Formula  Space group  Case  Theory  Remark  Electron work function [eV]
W8V  I4/mmm  (110) face, thickness t = 13.3 Å  DFT (PBEsol)  -  4.87
AuPd  -  slab cut parallel to the (100) plane, t_film ≈ 9 Å, surface ∥ parent {0001}_hex, Ag replacing the outermost Au  HSE06 hybrid DFT  doubtful  4.83